Formula & Space group & Theory & Remark & E$_{onset}$ (direct absorption, α = 1/μm) [eV] & Calculated energy difference ΔE (absorption onset minus band gap) [eV] & E$_{onset}$ (direct absorption, α = 10/μm) [eV] & α$_{direct}$ at λ = 589 nm [per μm] & Ideal solar cell efficiency η (thickness L = 0.5 μm, direct absorption) [%] \\
\hline
tetragonal CdLa$_2$O$_2$Se$_2$ & No. 137 & r2SCAN shifted to the HSE06 gap & - & 3.08 & 0.05 & 3.70 & 0.00 & 3.6 \\
monoclinic Ba$_2$H$_6$NiO$_6$ & No. 14 & r2SCAN+U shifted to the HSE06 gap & - & 5.32 & 0.07 & 6.17 & 0.00 & 0.0 \\
Rb2MoO2F4 & Ama2 & r2SCAN shifted to the HSE06 gap & - & 5.24 & 0.12 & 6.12 & 0.00 & 0.0 \\
PtSO4 & P42/m & r2SCAN shifted to the HSE06 gap & - & 4.39 & 0.28 & 4.43 & 0.00 & 0.0 \\
monoclinic CoF$_7$La & No. 14 & r2SCAN+U shifted to the HSE06 gap & - & 3.79 & 0.06 & 4.64 & 0.00 & 0.2 \\
monoclinic BiFO$_2$Zn & No. 11 & r2SCAN+rVV10 shifted to the HSE06 gap & - & 4.69 & 0.27 & 4.83 & 0.00 & 0.0 \\
monoclinic O$_2$TbTeY & No. 11 & r2SCAN shifted to the HSE06 gap & 4f levels left out & 3.44 & 0.78 & 4.00 & 0.00 & 1.4 \\
Rb2Li2SeS & P4mm & r2SCAN+rVV10 shifted to the HSE06 gap & - & 3.72 & 0.10 & 4.22 & 0.00 & 0.5 \\
monoclinic BaCa$_2$F$_8$V & No. 10 & r2SCAN+U shifted to the HSE06 gap & - & 4.87 & 1.25 & 9.22 & 0.00 & 0.0 \\
monoclinic Bi$_5$O$_7$(NO$_3$) (pentabismuth heptaoxide nitrate) & No. 14 & r2SCAN shifted to the HSE06 gap & - & 4.00 & 0.09 & 4.71 & 0.00 & 0.0 \\
monoclinic F$_2$LiO$_8$Si$_2$Y$_3$ & No. 15 & r2SCAN shifted to the HSE06 gap & - & 7.47 & 0.31 & 7.99 & 0.00 & 0.0 \\
rhombohedral lead phosphate & - & r2SCAN+rVV10 shifted to the HSE06 gap & - & 4.79 & 0.19 & 5.54 & 0.00 & 0.0 \\
triclinic C$_{14}$H$_{16}$ & No. 2 & r2SCAN+rVV10 shifted to the HSE06 gap & - & 5.44 & 0.05 & 5.54 & 0.00 & 0.0 \\
tetragonal Ag$_2$BaF$_8$ & No. 82 & r2SCAN shifted to the HSE06 gap & - & 3.99 & 0.04 & 4.17 & 0.00 & 0.0 \\
trigonal Cs$_2$GdNdS$_4$ & No. 164 & r2SCAN+rVV10 shifted to the HSE06 gap & 4f levels left out & 3.47 & 0.41 & 3.62 & 0.00 & 1.4 \\
monoclinic CaMnO$_8$S$_2$ & No. 12 & r2SCAN+U shifted to the HSE06 gap & - & 7.03 & 0.84 & 8.07 & 0.00 & 0.0 \\
RbAlVF6 & Imma & r2SCAN+U shifted to the HSE06 gap & - & 5.55 & 2.00 & 9.81 & 0.00 & 0.0 \\
monoclinic C$_2$CeCsO$_6$ & No. 15 & r2SCAN+U shifted to the HSE06 gap & - & 5.63 & 1.19 & 7.58 & 0.00 & 0.0 \\
monoclinic LaO$_6$Sr$_2$U & No. 14 & r2SCAN+U shifted to the HSE06 gap & - & 5.55 & 1.65 & 5.76 & 0.00 & 0.0 \\
C13H13N3O6 & P-1 & r2SCAN+rVV10 shifted to the HSE06 gap & - & 3.95 & 0.07 & 4.45 & 0.00 & 0.0 \\
trigonal O$_8$S$_2$SbTl & No. 147 & r2SCAN shifted to the HSE06 gap & - & 5.30 & 0.03 & 5.35 & 0.00 & 0.0 \\
monoclinic BrCs$_5$F$_4$ & No. 12 & r2SCAN+rVV10 shifted to the HSE06 gap & - & 6.24 & 0.44 & 7.03 & 0.00 & 0.0 \\
triclinic FeHLi$_3$O$_8$P$_2$ & No. 2 & r2SCAN+U shifted to the HSE06 gap & - & 5.87 & 1.54 & 7.61 & 0.00 & 0.0 \\
orthorhombic BaBr$_3$Tl & No. 63 & r2SCAN+rVV10 shifted to the HSE06 gap & - & 4.73 & 0.30 & 5.22 & 0.00 & 0.0 \\
Sc2(SeO3)3·3H2O & R3c & r2SCAN shifted to the HSE06 gap & - & 6.32 & 0.01 & 6.39 & 0.00 & 0.0 \\
AgMgF3 & R-3 & r2SCAN shifted to the HSE06 gap & - & 4.68 & 0.69 & 7.03 & 0.00 & 0.0 \\
trigonal Br$_6$Li$_2$Te & No. 162 & r2SCAN+rVV10 shifted to the HSE06 gap & - & 2.91 & 0.02 & 3.02 & 0.00 & 5.7 \\
RbZnBr3 & Cmc21 & r2SCAN+rVV10 shifted to the HSE06 gap & - & 4.87 & 0.06 & 5.49 & 0.00 & 0.0 \\
monoclinic Br$_4$KOTa & No. 5 & r2SCAN+rVV10 shifted to the HSE06 gap & - & 3.35 & 0.11 & 3.53 & 0.00 & 2.0 \\
triclinic C$_{13}$H$_8$AgF$_3$N$_4$O$_3$S$_2$ & No. 2 & r2SCAN+rVV10 shifted to the HSE06 gap & - & 2.86 & 0.02 & 3.88 & 0.00 & 3.6 \\
Na3HoSi2O7 & P6_3/m & r2SCAN shifted to the HSE06 gap & 4f levels left out & 6.45 & 0.74 & 7.05 & 0.00 & 0.0 \\
monoclinic C$_{10}$H$_8$Cl$_2$Fe & No. 15 & r2SCAN+rVV10 shifted to the HSE06 gap & - & 5.03 & 0.14 & 6.49 & 0.00 & 0.0 \\